DFT results

crystal, system, functional, remark, result
near-interface V_O–N defect in the a-SiO2/β-Ga2O3(-201) stack, 1.0 Å into the β-Ga2O3 from interface 1, HSE06, one site in one model, "total spin moment in charge state +1 2 Bohr magnetons; nearest-neighbour distance of the N atom (N–Ga), q = +1 1.888 Å; Q(N) from IAO analysis, charge state +1 -0.59 e; largest Hirshfeld atomic magnetic moment, on O, in charge state +1 0.81 Bohr magnetons"
single oxygen vacancy co-decorated with H and F near the amorphous SiO2/amorphous InGaZnO4 heterointerface, 1.2 Å into the amorphous InGaZnO4 from interface 2, HSE06, one site in one model, "total spin moment in charge state +1 1 Bohr magnetons; largest Hirshfeld atomic magnetic moment, on In, in charge state +1 0.11 Bohr magnetons"
interstitial hydrogen close to the interface of o-Hf0.5Zr0.5O2(100) with amorphous Al2O3, "2.1 Å into the amorphous Al2O3 from interface 2, bonded to 1 O at charge +1, bonded to 1 Al at charge -1", HSE06, one site in one model, "total spin moment in charge state -1 0.00 Bohr magnetons; nearest-neighbour distance of the H atom (H–Al), q = -1 1.704 Å; Q(H) from IAO analysis, charge state -1 -0.30 e"
interstitial H near the interface of HfO2 on Si(001), "0.6 Å into the amorphous HfO2 from interface 2, the lower (001) face of Si against HfO2, bonded to 1 O at charge +1, bonded to 1 Si at charge -1", HSE06, one site in one model, "total spin moment in charge state 0 1 Bohr magnetons; nearest-neighbour distance of the H atom (H–Si), q = 0 1.498 Å; Q(H) from IAO analysis, charge state 0 -0.07 e; largest Hirshfeld atomic magnetic moment, on Si, in charge state 0 0.30 Bohr magnetons"
"oxygen vacancy with 2 nearby Hf replaced by 2 Al, near the interface of monoclinic HfO2(001) with amorphous SiO2", 0.2 Å into the monoclinic HfO2 from interface 1, HSE06, one site in one model, total spin moment in charge state -2 0.00 Bohr magnetons
Si-site vacancy in the interface region of Al2O3 on a 4H-SiC(0001) substrate, "1.4 Å into the 4H-SiC from interface 2, the C face, (000-1), of 4H-SiC against Al2O3, at a site bonded to 4 C", HSE06, one site in one model; the defect moves or rebonds away from this site, "total spin moment in charge state 0 0.00 Bohr magnetons; shortest distance between C atoms on opposite sides of the vacancy, charge state 0 1.57 Å"
H_i near the m-ZrO2(001)/a-SiO2 interface, "0.1 Å into the amorphous SiO2 from interface 1, bonded to 1 O at charge +1, bonded to 1 Si + 1 Zr at charge -1", HSE06, "one site in one model; the H stays a proton, with its electrons on the stack's own atoms; a charge may be bound only by the small cell", "total spin moment in charge state 0 1 Bohr magnetons; nearest-neighbour distance of the H atom (H–O), q = 0 0.975 Å; Q(H) from IAO analysis, charge state 0 0.37 e; largest Hirshfeld atomic magnetic moment, on Zr, in charge state 0 0.36 Bohr magnetons"
substitutional carbon (C_O) with additional hydrogen near the a-HfO2/a-InGaZnO4 heterointerface, 1.0 Å into the amorphous InGaZnO4 from interface 2, HSE06, one site in one model; the passivant doesn't stay bonded at the defect, total spin moment in charge state +5 0.00 Bohr magnetons
O vacancy near the amorphous La2O3/amorphous HfO2 interface, "3.2 Å into the amorphous HfO2 from interface 2, at a site bonded to 3 Hf", HSE06, one site in one model, "total spin moment in charge state +2 0.00 Bohr magnetons; shortest distance between Hf atoms on opposite sides of the vacancy, charge state +2 3.61 Å"
H interstitial near the amorphous Al2O3/monolayer WSe2 interface, "0.4 Å into the monolayer WSe2 from interface 2, bonded to 1 O at charge +1, bonded to 1 Al at charge -1", HSE06+D3(BJ), one site in one model; its depth differs with its charge, "total spin moment in charge state +1 0.00 Bohr magnetons; nearest-neighbour distance of the H atom (H–O), q = +1 0.975 Å; Q(H) from IAO analysis, charge state +1 0.40 e"
O-deficient site (V_O) with added H close to the a-HfO2/a-Al2O3 interface, 1.9 Å into the amorphous HfO2 from interface 1, HSE06, one site in one model, "total spin moment in charge state -1 0.00 Bohr magnetons; nearest-neighbour distance of the H atom (H–Hf), q = -1 2.018 Å; Q(H) from IAO analysis, charge state -1 -0.33 e"
a Si dangling bond (backed by two Si and one O) with B in place of the Si near the interface of HfSiO4 on Si(001), "0.7 Å into the Si from interface 1, the upper (001) face of Si against HfSiO4", HSE06, one site in one model, "total spin moment in charge state 0 0.00 Bohr magnetons; nearest-neighbour distance of the B atom (B–O), q = 0 1.350 Å; Q(B) from IAO analysis, charge state 0 0.31 e"